ferroelectric LiTaO<sub>3</sub> (R3c, rhombohedral) ((11-20) biaxial strain, ε = +1.2%) was studied in PET-OMAD-S (machine-learned potential), where its strain energy equals 2.651 meV/atom and its half-trace of the in-plane stress tensor (compression negative) equals 3.336 GPa. Within PET-MAD-S 1.6 (machine-learned potential), Mg<sub>3</sub>Al<sub>2</sub>O<sub>6</sub> (R3m, rhombohedral) ((0001) biaxial strain, ε = -0.8%) is found to have a strain energy of 1.457 meV/atom and a half-trace of the in-plane stress tensor (compression negative) of -2.827 GPa. Within SevenNet-l3i5+D3(BJ) (machine-learned potential), MoSSe (P-6m2) (-0.5% uniaxial strain along [0001]) is found to have a strain energy of 0.075 meV/atom and an axial stress under uniaxial loading (tensile positive) of -0.277 GPa. Within MACE-MPA-0 (machine-learned potential), Ga<sub>2</sub>Al<sub>2</sub>N<sub>3</sub>P (Cm, monoclinic) (under uniaxial strain of +2.4% in the [010] direction) is found to have a strain energy of 3.756 meV/atom and an axial stress under uniaxial loading (tensile positive) of 3.678 GPa. ZrSiO4 (I41/amd) (+1.5% biaxial strain in the (100) plane) was studied in rigid-ion Morse (force field), where its strain energy equals 8.224 meV/atom and its half-trace of the in-plane stress tensor (compression negative) equals 7.720 GPa. ordered W<sub>0.5</sub>Mo<sub>0.5</sub>O<sub>3</sub> (Cmm2, orthorhombic) (ε = +3% along [001], all other strain components zero) was studied in PBEsol, where its strain energy equals 5.703 meV/atom and its axial stress under uniaxial loading (tensile positive) equals 3.997 GPa. TiPt<sub>3</sub>Si<sub>4</sub> (Pm, monoclinic) ((001) biaxial strain, ε = -0.75%) was studied in PBEsol, where its strain energy equals 1.360 meV/atom and its half-trace of the in-plane stress tensor (compression negative) equals -1.887 GPa. Within PET-OMat-S (machine-learned potential), Heusler TiFe2Sn (Fm-3m) (-0.8% biaxial strain in the (001) plane) is found to have a strain energy of 1.904 meV/atom and a half-trace of the in-plane stress tensor (compression negative) of -2.767 GPa. Mn3FeSi4 (R3) (+4.5% shear strain between [1-100] and [11-20]) was studied in PET-OMat-S (machine-learned potential), where its strain energy equals 9.410 meV/atom and its τ equals 5.922 GPa. GaAl<sub>2</sub>B<sub>2</sub>N<sub>5</sub> (R3m, rhombohedral) (under uniaxial strain of -1.2% in the [0001] direction) was studied in PBE, where its strain energy equals 2.351 meV/atom and its axial stress under uniaxial loading (tensile positive) equals -6.815 GPa. Within PET-OMAD-S (machine-learned potential), HfZrCN (R3m) (-1.5% biaxial strain in the (0001) plane) is found to have a strain energy of 7.858 meV/atom and a half-trace of the in-plane stress tensor (compression negative) of -7.075 GPa. BaHgPb (C2/m, monoclinic) ((001) biaxial strain, ε = +3%) was studied in PBE, where its strain energy equals 10.62 meV/atom and its half-trace of the in-plane stress tensor (compression negative) equals 1.520 GPa. Within MACE-MPA-0 (machine-learned potential), rock-salt AgF (Fm-3m, cubic) ((110)-plane biaxial strain: +1%, cell clamped out of plane) is found to have a strain energy of 1.196 meV/atom and a half-trace of the in-plane stress tensor (compression negative) of 1.182 GPa. anatase TiO<sub>2</sub> (I4<sub>1</sub>/amd, tetragonal) ((001) biaxial strain, ε = +0.75%) was studied in GFN1-xTB (tight binding), where its strain energy equals 0.769 meV/atom and its half-trace of the in-plane stress tensor (compression negative) equals 1.564 GPa. Within PET-OMat-S (machine-learned potential), LaBiAl2O6 (I-42m) (+1.5% uniaxial strain along [100]) is found to have a strain energy of 2.066 meV/atom and an axial stress under uniaxial loading (tensile positive) of 3.913 GPa. Within r2SCAN, ordered W<sub>0.75</sub>Mo<sub>0.25</sub>O<sub>3</sub> (Cm, monoclinic) (under uniaxial strain of -1.2% in the [100] direction) is found to have a strain energy of 1.128 meV/atom and an axial stress under uniaxial loading (tensile positive) of -2.068 GPa. Within PBE, Pb4SnSe5 (I4/mmm) (+2% biaxial strain in the (001) plane) is found to have a strain energy of 8.528 meV/atom and a half-trace of the in-plane stress tensor (compression negative) of 2.205 GPa. Within rigid-ion Morse (force field), tetragonal perovskite BaTiO<sub>3</sub> ((001) biaxial strain, ε = +1%) (remark: doubtful) is found to have a strain energy of 1.630 meV/atom and a half-trace of the in-plane stress tensor (compression negative) of 2.030 GPa. Within PBEsol, Ba2LaCu2TlO7 (Pmm2) (+0.5% uniaxial strain along [001]) is found to have a strain energy of 0.133 meV/atom and an axial stress under uniaxial loading (tensile positive) of 0.638 GPa. Ta<sub>2</sub>O<sub>5</sub> (Pmmn, orthorhombic) ((001)-plane biaxial strain: -1.5%, cell clamped out of plane) was studied in CHGNet 0.3.0 (machine-learned potential), where its strain energy equals 9.996 meV/atom and its half-trace of the in-plane stress tensor (compression negative) equals -7.423 GPa. willemite-II Si<sub>3</sub>N<sub>4</sub> (under uniaxial strain of +2% in the [001] direction) was studied in GFN1-xTB (tight binding), where its strain energy equals 2.548 meV/atom and its axial stress under uniaxial loading (tensile positive) equals 3.974 GPa. SnGeSi4N8 (Pm) (+3% biaxial strain in the (001) plane) was studied in PET-MAD-S 1.6 (machine-learned potential), where its strain energy equals 22.87 meV/atom and its half-trace of the in-plane stress tensor (compression negative) equals 10.48 GPa. theta-Al<sub>2</sub>O<sub>3</sub> ([001], [010] shear strain component = +1.12%) was studied in PBE, where its strain energy equals 0.247 meV/atom and its τ equals 0.725 GPa. tetragonal Ruddlesden-Popper Sr3Hf2O7 (I4/mmm) (+1% uniaxial strain along [110]) was studied in SevenNet-l3i5 (machine-learned potential), where its strain energy equals 0.853 meV/atom and its axial stress under uniaxial loading (tensile positive) equals 1.826 GPa.